{"compound": "adsorbate-free Cu (111) facet", "system": "surface Cu atom (bonded to 9 Cu, and to Zr of the adsorbate; 0.3 Å below the adsorbate-free surface's top heavy atom) beside intact adsorbed ZrBr4, coverage 1.14 per nm²", "method": "r2SCAN ΔSCF on r2SCAN+rVV10 geometries", "remark": "its lab check passed, but had no case like this", "core-level Cu 2p3/2 binding energy (from the Fermi level, calibrated to one measured line) [eV]": 933.35, "core-level Cu 2p3/2 binding-energy shift (relative to the substrate's own line) [eV]": 0.54, "initial-state part of the Cu 2p3/2 shift (relative to the substrate's own line) [eV]": 0.85, "final-state (screening) part of the Cu 2p3/2 shift (relative to the substrate's own line) [eV]": -0.31}